First-principles data

Q: What does r²SCAN give for YSrS2 (space group R-3m)?
A: The least plasma energy over polarisations is 1.38 eV, the share of sunlight that a flat surface absorbs is 50 %, the plasmonic quality −ε1/ε2 at 633 nm is 1.38, the reflectance at 633 nm is 60 %, the transmittance of daylight through a film 10 nm thick is 85 % and the contrast of the reflectance between polarisations at 633 nm is 12 points.

Task: estimate the GGA-PBEsol result for Sr5Au4 (space group P21/c) (wavelength: 633, thickness: 10).
Answer: least plasma energy over polarisations 2.27 eV, ratio of the second-greatest to the greatest of the three principal plasma energies 0.92, reflectance at 633 nm 68 %, plasmonic quality −ε1/ε2 at 633 nm 0.98, lightness L* 86 and redness a* -10

Task: estimate the GGA-PBEsol result for Ru2Mg2Y (space group I4/mmm) (wavelength: 633, thickness: 10).
Answer: least plasma energy over polarisations 3.86 eV, reflectance at 633 nm 59 %, plasmonic quality −ε1/ε2 at 633 nm 0.53, lightness L* 74, redness a* 10 and yellowness b* 3

Q: What does r²SCAN give for MoKO3 (space group Pm-3m)?
A: The least plasma energy over polarisations is 5.08 eV, the share of sunlight that a flat surface absorbs is 36 % and the transmittance of daylight through a film 200 nm thick is 41 %.

Task: estimate the GGA-PBEsol result for RhLi4H4 (space group I4/m) (wavelength: 633, thickness: 10).
Answer: least plasma energy over polarisations 3.63 eV, width of the clear window above the lowest plasmon 0.00 eV, reflectance at 633 nm 26 %, plasmonic quality −ε1/ε2 at 633 nm 0.00, lightness L* 57 and redness a* -2

Q: What does r2SCAN+rVV10 give for Ca3Zn2Ga2 (space group Immm) (wavelength: 633, thickness: 10)?
A: The least plasma energy over polarisations is 1.88 eV, the reflectance at 633 nm is 69 %, the plasmonic quality −ε1/ε2 at 633 nm is 0.61, the lightness L* is 84, the redness a* is 1 and the yellowness b* is 5.

Task: estimate the GGA-PBEsol result for Ni2SrAs2 (space group I4/mmm) (wavelength: 633, thickness: 10).
Answer: least plasma energy over polarisations 4.26 eV, ratio of the second-greatest to the greatest of the three principal plasma energies 0.83, width of the clear window above the lowest plasmon 0.00 eV, reflectance at 633 nm 55 %, plasmonic quality −ε1/ε2 at 633 nm 0.19 and lightness L* 75

Task: estimate the r²SCAN result for klockmannite CuSe (space group P63/mmc).
Answer: least plasma energy over polarisations 1.45 eV and share of sunlight that a flat surface absorbs 60 %

Q: What does r²SCAN give for Sr3Cu2O4Br2 (space group I4/mmm)?
A: The least plasma energy over polarisations is 0.04 eV, the share of sunlight that a flat surface absorbs is 72 %, the plasmonic quality −ε1/ε2 at 633 nm is 0.00, the reflectance at 633 nm is 11 % and the transmittance of daylight through a film 10 nm thick is 89 %.

Task: estimate the r2SCAN+rVV10 result for PtBaSb (space group P63/mmc).
Answer: least plasma energy over polarisations 1.14 eV, share of sunlight that a flat surface absorbs 50 %, plasmonic quality −ε1/ε2 at 1064 nm 0.00, reflectance at 1064 nm 50 %, transmittance of daylight through a film 10 nm thick 55 % and contrast of the reflectance between polarisations at 1064 nm 27 points

Task: estimate the r²SCAN result for CuYSi (space group P63/mmc) (wavelength: 633, thickness: 10).
Answer: least plasma energy over polarisations 2.14 eV, reflectance at 633 nm 61 %, plasmonic quality −ε1/ε2 at 633 nm 0.63, lightness L* 74, redness a* 9 and yellowness b* 22

Task: estimate the GGA-PBEsol result for ZrAlSb (space group Pnma) (wavelength: 633, thickness: 10).
Answer: least plasma energy over polarisations 2.07 eV, reflectance at 633 nm 55 %, plasmonic quality −ε1/ε2 at 633 nm 0.00, lightness L* 78, redness a* 0.00 and yellowness b* 4

Q: What does r²SCAN give for RhScGe2 (space group Pbam) (wavelength: 800, thickness: 10)?
A: The least plasma energy over polarisations is 1.19 eV, the ratio of the second-greatest to the greatest of the three principal plasma energies is 0.95, the lightness L* is 76, the redness a* is 1, the yellowness b* is 3 and the chroma C* is 3.

Q: What does GGA-PBEsol give for Al2OsRu (space group Fm-3m) (wavelength: 633, thickness: 10)?
A: The least plasma energy over polarisations is 8.16 eV, the ratio of the second-greatest to the greatest of the three principal plasma energies is 1, the width of the clear window above the lowest plasmon is 0.00 eV, the reflectance at 633 nm is 70 %, the plasmonic quality −ε1/ε2 at 633 nm is 1.89 and the lightness L* is 63.

Q: What does r²SCAN give for ordered MgIn0.5Ga0.5 (space group P4/mmm)?
A: The least plasma energy over polarisations is 9.03 eV.

Q: What does GGA-PBE give for Al4YB (space group P6/mmm) (wavelength: 250, thickness: 10)?
A: The least plasma energy over polarisations is 4.24 eV, the reflectance at 250 nm is 66 %, the plasmonic quality −ε1/ε2 at 250 nm is 1.12, the lightness L* is 82, the redness a* is 4 and the yellowness b* is -2.